Computed values

| crystal | space group | case | lab value | functional | remark | surface energy σ [J m⁻²] |
|---|---|---|---|---|---|---|
| CsLiCl2 | P4/nmm, #129 | (100) surface plane, d_slab = 12.1 Å | - | MS2 | doubtful: it includes the strain energy of another functional's geometry | 0.21 |
| Tl2HgBr4 | C2/m, #12 | (001) surface plane, d_slab = 22.2 Å | - | DFT-LDA | doubtful: it includes the strain energy of another functional's geometry | 0.11 |
| Ag2Zn2Sn | P4/mbm, #127 | (100) surface plane, d_slab = 3.9 Å | - | vdW-DF3-opt1 | doubtful: it includes the strain energy of another functional's geometry | 0.88 |
| Ta2W5 | R-3m | (0001) surface, 19.3 Å film | - | DFT-LDA | doubtful: it includes the strain energy of another functional's geometry | 3.81 |
| Sc2BiO2 | I4/mmm | (101) surface, 10.5 Å film | - | DFT (PBEsol) | - | 0.97 |
| Rh2Pt3 | I4/mmm, #139 | (001) surface plane, d_slab = 9.7 Å | - | vdW-DF2 | doubtful: it includes the strain energy of another functional's geometry | 1.08 |
| BaSrTe2 | R3m, #160 | (11-20) surface plane, d_slab = 11.7 Å | - | r2SCAN meta-GGA | - | 0.54 |
| ScPt2Zn | I-4m2 | (100) surface, 7.6 Å film | - | DFT-LDA | doubtful: it includes the strain energy of another functional's geometry | 2.05 |
| In3Ga2As4Sb | Cm, #8 | (010) surface plane, d_slab = 8.5 Å | - | r2SCAN+SOC | doubtful: it includes the strain energy of another functional's geometry | 0.55 |
| CeNi2Si2 | I4/mmm | (100) surface, 4.0 Å film | - | DFT (PBEsol) | - | 1.85 |
| AgCu5 | Amm2, #38 | (010) surface plane, d_slab = 5.3 Å | - | r2SCAN meta-GGA | - | 1.52 |
| rhodium | R-3m, #166 | (0001) surface plane, d_slab = 19.6 Å | - | WC | doubtful: it includes the strain energy of another functional's geometry | 2.28 |
| NdSF | P4/nmm, #129 | (001) surface plane, d_slab = 6.8 Å | - | HSE06 hybrid DFT | doubtful: it includes the strain energy of another functional's geometry | 0.50 |
| Y5Te | P4/mmm, #123 | (110) surface plane, d_slab = 10.7 Å | - | DFT-LDA | doubtful: it includes the strain energy of another functional's geometry | 0.99 |
| NbSe4 | P4/mcc, #124 | (100) surface plane, d_slab = 17.6 Å | - | PET-OMat-S (machine-learned potential) | - | 0.09 |
| lithium hexafluorozirconate | P-31m, #162 | (10-10) surface plane, d_slab = 12.9 Å | - | r2SCAN+rVV10 | - | 0.47 |
| CaRh2Ge2 | I4/mmm, #139 | (100) surface plane, d_slab = 4.1 Å | - | r2SCAN+rVV10 | - | 1.71 |
| Fe2Co3Ga | P-3m1, #164 | (10-10) surface plane, d_slab = 3.4 Å | - | r2SCAN meta-GGA | - | 2.57 |
| NbRhAl2 | P4/mmm, #123 | (110) surface plane, d_slab = 8.3 Å | - | DFT-LDA | doubtful: it includes the strain energy of another functional's geometry | 2.18 |
| MnCuGa | P-62m, #189 | (10-10) surface plane, d_slab = 14.1 Å | - | PET-OMat-S (machine-learned potential) | - | 1.30 |
| Ag3PTe4 | Pmn21, #31 | (100) surface plane, d_slab = 8.7 Å | - | DFT (PBEsol) | - | 0.22 |
| SrGa2Al | Pnma, #62 | (001) surface plane, d_slab = 5.7 Å | - | r2SCAN+SOC | doubtful: it includes the strain energy of another functional's geometry | 0.83 |
| Nb2Pd | Fmmm, #69 | (100) surface plane, d_slab = 3.6 Å | - | MACE-MPA-0 (machine-learned potential) | - | 2.13 |
| Ti | R-3m | (11-20) surface, 5.8 Å film | Ti (P63/mmc): mean surface energy = 1.7 J/m² | PET-OMat-S (machine-learned potential) | - | 1.79 |
| InGa2As2Sb | Imm2, #44 | (100) surface plane, d_slab = 6.3 Å | - | MACE-MPA-0 (machine-learned potential) | - | 0.43 |
| IrCoGe2 | P4/mmm, #123 | (110) surface plane, d_slab = 4.1 Å | - | PBEsol+SOC | - | 1.07 |
| TaNbWRu | F-43m, #216 | (110) surface plane, d_slab = 4.5 Å | - | r2SCAN meta-GGA | - | 2.81 |
| GaAl4P2As3 | I-4m2, #119 | (100) surface plane, d_slab = 7.9 Å | - | HSE06 hybrid DFT | - | 0.84 |
| orthorhombic perovskite scandium aluminate | - | (100) surface plane, d_slab = 7.8 Å | - | r2SCAN meta-GGA | - | 1.85 |
| Sc3CoGa3Sn2 | P-62m, #189 | (10-10) surface plane, d_slab = 6.0 Å | - | r2SCAN meta-GGA | - | 0.94 |
| Ca2ZnN2 | I4/mmm, #139 | (100) surface plane, d_slab = 5.3 Å | - | SevenNet-l3i5 (machine-learned potential) | - | 1.09 |
| CoGa2 | I4/mmm, #139 | (100) surface plane, d_slab = 7.9 Å | - | MACE-MPA-0 (machine-learned potential) | - | 1.15 |